Computed values

crystal & symmetry & case & functional & remark & result \\
\hline
reaction TaCp(CO)* → Ta(CO)* + (Cp)* on Al-terminated Al3Ta(110) & - & - & harmonic transition-state theory on RPBE//rev-vdW-DF2 & only an estimate, as no saddle converged & log10 of the forward rate constant in s⁻¹ (200 °C) -13.2; log10 of the forward rate constant in s⁻¹ (300 °C) -8.5; log10 of the forward rate constant in s⁻¹ (400 °C) -5.3; log10 of the backward rate constant in s⁻¹ (300 °C, per site at unit coverages) 6.6 \\
diamond cubic Si & Fd-3m & vacancy of Si next to interstitial Li, net spin 3 μB at charge 0 and 2 μB at charge -1 & DD-r2SCAN & the spin is unsure & transition level above valence band (0/-1) 0.69 eV; transition level below conduction band (0/-1) 0.46 eV \\
bare Ru(0001) surface & - & reaction HfCp(OMe)3 → C8H13HfO3* + H* (by C-H scission; HfCp(OMe)3 = (cyclopentadienyl)trimethoxohafnium) at a full inhibitor layer of aniline (bound by aniline → C6H6N* + ½ H2; 1.9 per nm²), supercell area of 1.57 nm² & rev-vdW-DF2//r2SCAN+rVV10 & not checked against measurements & transition-state energy (relative to the separated reactants) -0.40 eV; activation barrier (from the adsorbed state) 0.40 eV; shift of the transition-state energy by the inhibitor (inhibited less uninhibited surface, each at its best site) 1.44 eV; reaction energy (from the separated reactants to the adsorbed products) -1.21 eV \\
the gas-phase dissociation GeMe3(OH) → GeMe3 + OH & - & - & B2GP-PLYP-D3(BJ)//ωB97X-D3(BJ) & not checked against measurements & bond dissociation energy at 0 K 4.56 eV \\
rutile GeO2 & P42/mnm & Cu on Ge's site, charge -1, spin 1, about D2h symmetry, nucleus: Ge with 6 O at 1.84 to 1.92 Å, 2.85 Å from the atom with the most spin, mean of 2 alike & HSE & the isotropic part lacks core polarization & principal ⁷³Ge hyperfine value (smallest in size) 4.72 MHz; principal ⁷³Ge hyperfine value (middle in size) 4.81 MHz; principal ⁷³Ge hyperfine value (largest in size) 4.97 MHz \\
gas-phase dissociative electron attachment e⁻ + APTES → CH3CH2OSi(CH2CH2CH2)(OCH2CH3)2⁻ (rearranged) + NH2 & - & parent molecule: (3-aminopropyl)triethoxysilane & PBE0-D3(BJ)//ωB97X-D3(BJ) & not checked against measurements & thermochemical threshold energy at 0 K 2.35 eV \\
a free-standing (01-12) film of 3 cation layers cut from α (corundum, R-3c) Al2O3 & - & indexed on a 4.8 × 4.8 × 13.0 Å cell, bare & one-shot HSE06 on r2SCAN+rVV10 orbitals and geometries & this method missed its lab check; the k-mesh can miss a band edge & ionisation energy (from the bulk band edge, face with the higher vacuum level) 9.78 eV; ionisation energy (from the bulk band edge, face with the lower vacuum level) 7.90 eV \\
the gas-phase reaction GeI4 + H2S → GeI3(SH) + HI & - & - & ωB97M-V//PBE0-D3(BJ) & not checked against measurements; the barrier from the reactants' complex may be much higher & activation enthalpy at 298 K (one step, from separated reactants) 136.7 kJ/mol; Gibbs energy of activation at 298 K and 1 bar (one step, from separated reactants) 177 kJ/mol; Gibbs energy of activation at 500 K and 1 bar (one step, from separated reactants) 205 kJ/mol; Gibbs energy of activation at 700 K and 1 bar (one step, from separated reactants) 233 kJ/mol \\
gas-phase reaction Hf(CH3O)(MeCp)2(CH3) + SiH(NH2)3 → HfH(CH3O)(MeCp)2 + Si(CH3)(NH2)3 & - & second reactant: a molecular model of a hydride on nitride; surface modeled: silicon nitride & ωB97X-D3(BJ) & - & Hf-C distance (reacting bond in the first reactant) 2.27 Å; Hf-C Mayer bond order (reacting bond in the first reactant) 1.07; Hirshfeld charge on the Hf in the first reactant 0.56 e; Si-H distance (reacting bond in the second reactant) 1.49 Å; Si-H Mayer bond order (reacting bond in the second reactant) 0.95; Hirshfeld charge on the Si in the second reactant 0.42 e \\
reaction Ni(dmap)2* → Ni(CH3N(CH2)CH2CH(CH3)O)(dmap)* + H* on Ni(111) & - & dmap: 1-dimethylamino-2-propoxide & r2SCAN+rVV10//rev-vdW-DF2 & this method puts whole depositions too far uphill; its magnetic state may differ from rev-vdW-DF2's & reaction energy (each species adsorbed separately) -0.42 eV \\
product surface of O-H* + MoOF4 → O-MoOF3* + HF on methylated amorphous SiO2 (a model for SiOCH with 2.8 Si-CH3 and 1.4 OH per square nanometer) & - & reaction MoOF3* + H2 → MoHOF2* + HF, supercell area of 1.45 nm² & HSE06-D3(BJ)//r2SCAN+rVV10 & not checked against measurements; one patch of a glass that a learned potential made; the reference surface relaxed to a lower form; the slab may have a lower form & activation barrier (from the adsorbed state) 1.60 eV; transition-state energy (relative to the separated reactants) 1.49 eV; reaction energy (from the separated reactants to the adsorbed products) 0.48 eV; reaction energy (from the separated reactants to the separated products) 1.01 eV; desorption energy of the gaseous product 0.53 eV \\
a-InGaZnO4 obtained at a quenching rate of 270 K ps⁻¹ & - & O atom (bonded to 1 In, 1 Ga and 1 Zn; 3.59 Å from the defect) at interstitial H (charge +1; as a hydroxyl; nearest metals Ga at 2.3 Å, Zn at 2.5 Å, Zn at 2.6 Å, Ga at 2.6 Å and Zn at 2.8 Å) & HSE06 on r2SCAN geometries & such values missed their lab check; a learned potential made the glass; includes a lasting rearrangement of the glass & quadrupole coupling C_Q of ¹⁷O 5.20 MHz \\